Simulation summary

When B on N's site next to C on N's site in h-BN [P63/mmc] (at the measured lattice, charge -1, atom: B with 3 B at 1.57 to 1.60 Å, part of the defect) is calculated with DFT (r2SCAN), the ground-state q_Bader(B) is 0.67 e and the Δq_Bader(B) relative to the pristine bulk is -1.55 e. We ran DFT (r2SCAN) on B migration by the interstitial mechanism in NbAl3 [I4/mmm] (at the highest saddle for diffusion in three dimensions, B next to 3 Al and 1 Nb) and found that its q_Bader(B) is -2.35 e and its Bader atomic volume of boron is 17.1 Å^3.